Within optB86b-vdW, tetragonal NaInSe2 (space group I-42d) is found to have a calculated smallest direct gap of 1.413 eV.

Within N12-SX, Cs3Ag2I (space group P4/mmm) is found to have a calculated band gap of 0.43 eV.

Experimentally, unstrained NbCo2 (MgCu2 type, Fd-3m) has a band gap of 0 eV (a metal, no gap). C15 NbCo2 (space group Fd-3m) (-3.6% uniaxial strain along [111], other dimensions held) was studied in HSE, where its calculated band gap equals 0.00 eV.

tetragonal ScMnPd2 (space group P4/mmm) was studied in MACE-MPA-0 (machine-learned potential), where its bulk modulus equals 122 GPa.

Ba3FeTa2O9 (space group P-3m1) (+3% biaxial strain in the (0001) plane, other dimensions held) was studied in r²SCAN, where its mean distance to the nearest neighbour equals 2.191 Å and its longest distance from Ta to its first shell of neighbours equals 2.125 Å.

GaIn3N4 (space group Imm2) was studied in LDA, where its density of states within about 0.2 eV of the Fermi level equals 0.047 states/eV per atom.

tetragonal gadolinium niobate (GdNbO4) (space group I4_1/a) was studied in CHGNet 0.3.0 (machine-learned potential), where its volume equals 13.2 Å³/atom.

Within r²SCAN, Ni8N (space group P42/mnm) (remark: doubtful; without LO-TO splitting) is found to have a top optical phonon of 613 cm-1.

Ba2Pt4Sn3Bi (space group P-4m2) was studied in HSE, where its calculated band gap equals 0.00 eV.

Ta3NbSn2S12 (space group P1) was studied in GGA-PBEsol, where its hole mass (harmonic mean over directions) equals 0.847 m_e.

Co2Sn3Pb (space group Pn-3m) was studied in r²SCAN, where its energy of formation equals 0.16 eV/atom.

Within SevenNet-0 (machine-learned potential), tetragonal Ag9Au (space group P4/m) is found to have an energy of formation of -0.02 eV/atom.

ScZr2NbC4 (space group P-1) was studied in GGA-PBEsol, where its volume equals 12.1 Å³/atom.

rhombohedral Re3PtS4Te4 (space group R3m) was studied in MACE-MPA-0 (machine-learned potential), where its shear modulus (Hill average) equals 19.40 GPa, its Young's modulus (Hill average) equals 50.76 GPa, its elastic constant C11 equals 98.07 GPa, its elastic constant C12 equals 43.70 GPa, its elastic constant C13 equals 24.80 GPa and its elastic constant C33 equals 48.49 GPa.

monoclinic CoPt7Ge4 (space group Pm) (biaxial ε_∥ = +2%, (001) plane) was studied in GGA-PBEsol, where its lattice constant a equals 5.770 Å, its lattice constant b equals 4.080 Å, its lattice constant c equals 7.597 Å, its density equals 15.93 g/cm³, its mean distance to the nearest neighbour equals 2.454 Å and its shortest distance from Pt to its first shell of neighbours equals 2.413 Å.

rhombohedral Ta2W3Nb2 (space group R-3m) was studied in SCAN, where its density of states within about 0.2 eV of the Fermi level equals 0.794 states/eV per atom.